Simulation summary

1. monoclinic PbCdRbCs in P2_1/m: r2SCAN shifted to the HSE06 gap refractive index at 589 nm for light polarized at 40° to a 4.09, principal refractive index at 589 nm (axis inclined 23° to c) 2.68, nb(589 nm) 4.00
2. NH4AlF4 in P42/mbc: r2SCAN+rVV10 shifted to the HSE06 gap refractive index for 589 nm light polarised normal to the c axis 1.43, index of refraction for c-polarized light (589 nm) 1.41; vs expt.: NH4AlF4 (phase not stated): refractive index 1.4 (at 589 nm)
3. tetragonal ScBa2O3Br in P4/nmm: r2SCAN shifted to the HSE06 gap refractive index for 589 nm light polarised normal to the c axis 1.96, index of refraction for c-polarized light (589 nm) 1.99
4. triclinic C16H24MnN6O10S4 in P-1: r2SCAN+rVV10 shifted to the HSE06 gap refractive index at 589 nm for light polarized at 14° to a 1.58, principal refractive index at 589 nm (axis inclined 6° to c) 1.80, principal refractive index at 589 nm (33° from b) 2.10
5. LiPa2TaO8 in Cmmm: r2SCAN shifted to the HSE06 gap a-axis refractive index at 589 nm 2.01, nb(589 nm) 2.18, index of refraction for c-polarized light (589 nm) 2.20
6. Rb4GaBr5 in I4: r2SCAN+rVV10 shifted to the HSE06 gap refractive index for 589 nm light polarised normal to the c axis 1.77, index of refraction for c-polarized light (589 nm) 1.78
7. rhombohedral AlCuP2Se6 in R3: r2SCAN+rVV10 shifted to the HSE06 gap refractive index for 589 nm light polarised normal to the c axis 3.35, index of refraction for c-polarized light (589 nm) 2.50
8. hexagonal AuRbCsH3 in P6_3/mmc: r2SCAN shifted to the HSE06 gap refractive index for 589 nm light polarised normal to the c axis 2.00, index of refraction for c-polarized light (589 nm) 1.87
9. Zn2VO4 in P4122: r2SCAN+U shifted to the HSE06 gap refractive index for 589 nm light polarised normal to the c axis 2.28, index of refraction for c-polarized light (589 nm) 2.19
10. orthorhombic AlSnO4B in Pnma: r2SCAN shifted to the HSE06 gap a-axis refractive index at 589 nm 1.97, nb(589 nm) 2.19, index of refraction for c-polarized light (589 nm) 2.01
11. monoclinic C10H18O2 in P2_1: r2SCAN+rVV10 shifted to the HSE06 gap index of refraction for c-polarized light (589 nm) 1.58, nb(589 nm) 1.61, a-axis refractive index at 589 nm 1.63
12. HfH2Po in R3m: r2SCAN shifted to the HSE06 gap refractive index for 589 nm light polarised normal to the c axis 2.89, index of refraction for c-polarized light (589 nm) 4.05
13. BiSb3Te6 in R3m: r2SCAN shifted to the HSE06 gap+SOC refractive index for 589 nm light polarised normal to the c axis 4.29, index of refraction for c-polarized light (589 nm) 5.93
14. tetragonal CdRbCs2H5 in I4/mcm: r2SCAN shifted to the HSE06 gap refractive index for 589 nm light polarised normal to the c axis 1.78, index of refraction for c-polarized light (589 nm) 1.80
15. orthorhombic BiS2H in Pnma: r2SCAN shifted to the HSE06 gap+SOC a-axis refractive index at 589 nm 3.34, nb(589 nm) 4.14, index of refraction for c-polarized light (589 nm) 3.66
16. orthorhombic AlInP2S8 in P222: r2SCAN+rVV10 shifted to the HSE06 gap a-axis refractive index at 589 nm 2.15, nb(589 nm) 2.21, index of refraction for c-polarized light (589 nm) 2.07
17. rhombohedral TlCO3 in R-3: r2SCAN shifted to the HSE06 gap refractive index for 589 nm light polarised normal to the c axis 2.02, index of refraction for c-polarized light (589 nm) 1.79
18. monoclinic ScLuO2I2 in C2/m: r2SCAN+rVV10 shifted to the HSE06 gap refractive index at 589 nm nearly normal to the bc plane 2.13, nb(589 nm) 2.14, principal refractive index at 589 nm (axis inclined 9° to c) 2.22
19. Sr3P2S8 in P-3m1: r2SCAN shifted to the HSE06 gap refractive index for 589 nm light polarised normal to the c axis 2.29, index of refraction for c-polarized light (589 nm) 2.33
20. CuZn2InSe4 in I-42m: r2SCAN shifted to the HSE06 gap refractive index for 589 nm light polarised normal to the c axis 2.91, index of refraction for c-polarized light (589 nm) 2.87
21. beta-tellurium trioxide: r2SCAN shifted to the HSE06 gap refractive index for 589 nm light polarised normal to the c axis 2.13, index of refraction for c-polarized light (589 nm) 2.16
22. monoclinic BaSF6 in C2: r2SCAN shifted to the HSE06 gap nb(589 nm) 1.54, principal refractive index at 589 nm (axis inclined 32° to c) 1.59, refractive index at 589 nm for light polarized at 42° to a 1.66
23. rhombohedral Nb6AcCl18 in R-3: r2SCAN+rVV10 shifted to the HSE06 gap refractive index for 589 nm light polarised normal to the c axis 2.55, index of refraction for c-polarized light (589 nm) 2.58
24. La5Mo4O16 in P1: r2SCAN+U shifted to the HSE06 gap principal refractive index at 589 nm (50° from b) 2.42, refractive index at 589 nm for light polarized at 40° to a 2.58, principal refractive index at 589 nm (axis inclined 25° to c) 2.68
25. brushite (CaHPO4·2H2O): r2SCAN+rVV10 shifted to the HSE06 gap refractive index at 589 nm nearly normal to the bc plane 1.57, principal refractive index at 589 nm (axis inclined 7° to c) 1.57, nb(589 nm) 1.58; vs expt.: refractive index 1.546 (brushite, at 589 nm, single listed index)
26. orthorhombic indium molybdate (In2Mo3O12) in Pbcn: r2SCAN shifted to the HSE06 gap a-axis refractive index at 589 nm 1.85, nb(589 nm) 1.86, index of refraction for c-polarized light (589 nm) 1.86
27. FeCH3PO3·H2O in P21: r2SCAN+rVV10 shifted to the HSE06 gap index of refraction at 589 nm almost perpendicular to the ab-plane 1.56, refractive index at 589 nm for light polarized at 8° to a 1.58, nb(589 nm) 1.59
28. orthorhombic Ag3Ca2F7 in Cmc2_1: r2SCAN shifted to the HSE06 gap a-axis refractive index at 589 nm 1.61, nb(589 nm) 1.64, index of refraction for c-polarized light (589 nm) 1.62
29. NaBaTbCl6 in P-31c: r2SCAN+rVV10 shifted to the HSE06 gap refractive index for 589 nm light polarised normal to the c axis 1.69, index of refraction for c-polarized light (589 nm) 1.68
30. monoclinic Sm2PmRb3S6 in C2/m: r2SCAN+rVV10 shifted to the HSE06 gap refractive index along c* at a wavelength of 589 nm 2.18, a-axis refractive index at 589 nm 2.31, nb(589 nm) 2.31
31. K3In3RuO8 in R-3m: r2SCAN shifted to the HSE06 gap refractive index for 589 nm light polarised normal to the c axis 1.73, index of refraction for c-polarized light (589 nm) 1.81
32. triclinic C3H7N5O6 in P-1: r2SCAN+rVV10 shifted to the HSE06 gap principal refractive index at 589 nm (axis inclined 43° to c) 1.42, refractive index at 589 nm for light polarized at 37° to a 1.80, principal refractive index at 589 nm (27° from b) 1.86